DFT results

Q: What does r²SCAN give for ceria (Fm-3m) (cubic fluorite, shear plane (001), shear direction [110], all other σij = 0) (remark: past the first instability in r2SCAN)?
A: The length of the most stretched Ce–O bond at 21% shear strain is 2.612 angstrom.